Simulation summary

Formula & Space group & Functional & Result \\
\hline
WOBr2 & C2/m & r2SCAN+rVV10, for the best-conducting or the mean polarisation & photon energy at which the interband ε_2 reaches 1 for the best-conducting or the mean polarization 3.08 eV; lowest plasmon energy for the most conductive or the average polarisation 2.45 eV \\
trigonal K3H2 & P-3m1 & r2SCAN, for the best-conducting or the mean polarisation & photon energy at which the interband ε_2 reaches 1 for the best-conducting or the mean polarization 3.77 eV; lowest plasmon energy for the most conductive or the average polarisation 1.60 eV \\
KTa3S6 & R32 & r2SCAN+rVV10, for the best-conducting or the mean polarisation & photon energy at which the interband ε_2 reaches 1 for the best-conducting or the mean polarization 2.43 eV; lowest plasmon energy for the most conductive or the average polarisation 1.11 eV \\
orthorhombic NaB2N2 & Pmc21 & r2SCAN+rVV10, for the best-conducting or the mean polarisation & photon energy at which the interband ε_2 reaches 1 for the best-conducting or the mean polarization 5.25 eV; lowest plasmon energy for the most conductive or the average polarisation 2.44 eV \\
rhombohedral Sr3KF6 & R-3m & r2SCAN, for the best-conducting or the mean polarisation & photon energy at which the interband ε_2 reaches 1 for the best-conducting or the mean polarization 10.22 eV; lowest plasmon energy for the most conductive or the average polarisation 1.69 eV \\
trigonal TaHg2AgF6 & P-31m & r2SCAN, for the best-conducting or the mean polarisation & photon energy at which the interband ε_2 reaches 1 for the best-conducting or the mean polarization 1.08 eV; lowest plasmon energy for the most conductive or the average polarisation 3.49 eV \\
TlSe-type In0.5Ga0.5Te & - & r2SCAN+rVV10, for the best-conducting or the mean polarisation & photon energy at which the interband ε_2 reaches 1 for the best-conducting or the mean polarization 0.89 eV \\
orthorhombic Th2NaSe4S2 & Immm & r2SCAN+rVV10, for the best-conducting or the mean polarisation & photon energy at which the interband ε_2 reaches 1 for the best-conducting or the mean polarization 1.54 eV; lowest plasmon energy for the most conductive or the average polarisation 15.67 eV \\